{"compound": "Rb2CuAgZn2Se4", "space_group": "C2/m", "system": "-1.6% uniaxial strain along [100]", "method": "HSE", "calculated band-gap energy [eV]": 2.69}